At the r²SCAN+U level, a (3 1 -2)-oriented Mg4NiO5 surface (C2/m, no. 12) (Mg4NiO5 termination above Mg4NiO5) shows a perpendicular relaxation of the outermost magnesium atoms away from the slab's central plane of -0.02 angstrom, a perpendicular relaxation of the outermost oxygen atoms away from the slab's central plane of 0.02 angstrom and a perpendicular relaxation of the outermost nickel atoms away from the slab's central plane of -0.04 angstrom.

According to r²SCAN, a (10-10)-oriented TiCrP surface (P-62m, no. 189) (Ti termination above P) has a perpendicular relaxation of the outermost titanium atoms away from the slab's central plane of -0.14 angstrom.

At the r²SCAN level, a (1 0 0)-oriented layered antiperovskite Na4OI2 surface (Na4OI2 termination above Na4OI2) shows a perpendicular relaxation of the outermost sodium atoms away from the slab's central plane of -0.07 angstrom, a perpendicular relaxation of the outermost oxygen atoms away from the slab's central plane of -0.12 angstrom and a perpendicular relaxation of the outermost iodine atoms away from the slab's central plane of 0.09 angstrom.

At the r²SCAN level, a (0 1 0)-oriented ZrNb5C5 surface (C2/m, no. 12) (ZrNb5C5 termination above ZrNb5C5) shows a perpendicular relaxation of the outermost zirconium atoms away from the slab's central plane of -0.02 angstrom and a perpendicular relaxation of the outermost niobium atoms away from the slab's central plane of -0.17 angstrom.